Simulation summary

* Ni₄InSn₂Sb [Pmm2]: PBEsol min. optical phonon freq. at Γ (imag. as negative) 64.74 cm-1